DFT-r2SCAN run on AgH2OCl (Pmma), +1% equibiaxial strain in (001) finished: longest Cl–neighbour distance in the first coordination sphere = 2.225 Å, ε⊥ (normal to the (001) plane) = -1.390 %
HSE06+D3 run on C4H5ClN2O4 (P2_1/c), at p = 6 GPa finished: longest Cl–neighbour distance in the first coordination sphere = 1.430 Å, change in cell volume = -17.44 %
HSE06+D3 run on C16H4Cl4N4 (P-1) finished: longest Cl–neighbour distance in the first coordination sphere = 1.705 Å
r2SCAN+D3(BJ) run on Pb4H6Cl10Si4 (P-1) finished: longest Cl–neighbour distance in the first coordination sphere = 2.073 Å
DFT-HSE06 run on Pb2HgS2Cl2 (C2/m), +2% equibiaxial strain in (001) finished: longest Cl–neighbour distance in the first coordination sphere = 3.851 Å, ε⊥ (normal to the (001) plane) = 0.681 %
HSE06+D3 run on C6Al2Cl10N2S4 (P-1), at p = 3 GPa finished: longest Cl–neighbour distance in the first coordination sphere = 2.164 Å, change in cell volume = -16.96 %
r2SCAN+D3(BJ) run on C10H6Cl2N2O4 (P-1) finished: longest Cl–neighbour distance in the first coordination sphere = 1.722 Å
r2SCAN+rVV10 run on PtSCl2 (P-1), -2.4% equibiaxial strain in (100) finished: longest Cl–neighbour distance in the first coordination sphere = 2.382 Å, ε⊥ (normal to the (100) plane) = 3.523 %
r2SCAN+D3(BJ) run on C9H9ClN2O2 (P-1), +1.6% biaxial strain in the (001) plane finished: longest Cl–neighbour distance in the first coordination sphere = 1.747 Å, ε⊥ (normal to the (001) plane) = -1.615 %
r2SCAN+rVV10 run on Si2H2Cl4 (P2_1/c), at p = 4 GPa finished: longest Cl–neighbour distance in the first coordination sphere = 2.041 Å, change in cell volume = -19.84 %
r2SCAN+rVV10 run on Sn2H2Cl4 (P2_1/c), -1% equibiaxial strain in (001) finished: longest Cl–neighbour distance in the first coordination sphere = 2.356 Å
DFT-HSE06 run on Na4GaCl5 (C2/m), -1% equibiaxial strain in (001) finished: longest Cl–neighbour distance in the first coordination sphere = 2.981 Å, ε⊥ (normal to the (001) plane) = 0.764 %